First-principles data

HSE06 gives Cu substituting for Hf (Cu_Hf) in monoclinic HfO2 (lowest-energy configuration for each charge state) (remark: the spin is unsure; not checked against measurements) a (-1/-2) charge transition level above the VBM of 1.51 eV, a pressure derivative of the (-1/-2) level position above the valence-band maximum of 31 meV/GPa and a pressure coefficient of EC − ε(-1/-2) of -31 meV/GPa.
DD-RSH-CAM gives C on Se's site in wurtzite CdSe in P63mc (remark: spin-orbit coupling matters here, and is left out) a (+3/+2) charge transition level above the VBM of 0.30 eV, a (+3/+2) charge transition level below the CBM of 1.80 eV, a (+2/0) charge transition level above the VBM of 0.73 eV, a (+2/0) charge transition level below the CBM of 1.37 eV, an acceptor ionization energy (0/-1) of 1.13 eV and a (0/-1) charge transition level below the CBM of 0.97 eV.
DD-RSH-CAM predicts that Ti substituting for Zr (Ti_Zr) in ordered Hf0.5Zr0.5O2 in P-1 (atomically ordered alloy) (remark: less sure for a partly filled d or f shell; this method missed its lab check) has an acceptor ionization energy (0/-1) of 4.14 eV, a (0/-1) charge transition level below the CBM of 2.38 eV, a (-1/-2) charge transition level above the VBM of 5.94 eV and a (-1/-2) charge transition level below the CBM of 0.57 eV.
G₀W₀@r2SCAN + r2SCAN+rVV10 relaxation energies gives W on Hf's site in 1T-HfS2 in P-3m1 (remark: spin-orbit coupling matters here, and is left out; less sure for a partly filled d or f shell; not converged with the cell's size; not checked against measurements) a (+2/+1) charge transition level above the VBM of 0.64 eV.
r2SCAN with HSE06 band edges gives an interstitial Mn atom (Mn_i) in rutile (TiO2) (remark: a lower state may be missing; less sure for a partly filled d or f shell; a charge may not be stable; the host's gap is unsure) a (+6/+4) charge transition level above the VBM of 0.29 eV and a (+6/+4) charge transition level below the CBM of 3.08 eV.
HSE06 predicts that the nitrogen-on-oxygen substitutional defect in In2O3 (amorphous) (O site, first-shell In at 2.12, 2.13, 2.26 and 2.36 Å in the undefected cell) (remark: a learned potential made the glass; not checked against measurements, and a related check on crystals missed; one site in one model) has a (+1/-1) charge transition level above the VBM of 1.39 eV.
HSE06 gives As on O's site in Cu2O in Pn-3m (remark: spin-orbit coupling matters here, and is left out; not checked against measurements) a (+1/0) charge transition level above the VBM of 0.24 eV, a donor ionization energy (+1/0) of 1.79 eV, an acceptor ionization energy (0/-1) of 0.56 eV and a (0/-1) charge transition level below the CBM of 1.47 eV.
HSE06 predicts that S on Ge's site in free-standing monolayer GeS (puckered) (remark: the same atoms are lower as another defect; an unsure charge correction; such values missed their lab check) has a (0/-2) charge transition level above the VBM of 1.67 eV, a (0/-2) charge transition level below the CBM of 0.79 eV and a position of the 0/-2 defect transition level relative to E_vac of -3.92 eV.
HSEsol gives Y on Zr's site in ZrSiO4 in I41/amd (in its lowest form at each charge) (remark: not checked against measurements) a (+1/0) charge transition level above the VBM of 0.04 eV, a pressure derivative of the (+1/0) level position above the valence-band maximum of -4 meV/GPa and a pressure coefficient of EC − ε(+1/0) of 29 meV/GPa.
HSE06 + a hydrogenic model with r2SCAN's band mass predicts that C substituting for Te (C_Te) in alpha-Sb2Te3 (Wyckoff 6c, CN = 3 (Sb), d_avg = 3.00 Å) (remark: an unsure finite-size correction; spin-orbit coupling matters here, and is left out; this method missed its lab check) has an acceptor ionization energy (0/-1) of 0.00 eV, a (0/-1) charge transition level below the CBM of 0.43 eV, a (-1/-2) charge transition level above the VBM of 0.00 eV and a (-1/-2) charge transition level below the CBM of 0.43 eV.
r2SCAN+rVV10 with HSE06 band edges predicts that Rh substituting for Mo (Rh_Mo) in molybdenite (MoS2) in P63/mmc (remark: less sure for a partly filled d or f shell) has a (+1/0) charge transition level above the VBM of 0.36 eV, a donor ionization energy (+1/0) of 1.11 eV, an acceptor ionization energy (0/-1) of 0.79 eV and a (0/-1) charge transition level below the CBM of 0.69 eV.
G₀W₀@r2SCAN + r2SCAN relaxation energies predicts that F substituting for N (F_N) in wurtzite GaN in P63mc (remark: the host's gap may be too narrow; not converged with the cell's size; not checked against measurements) has a (+2/0) charge transition level above the VBM of 2.85 eV.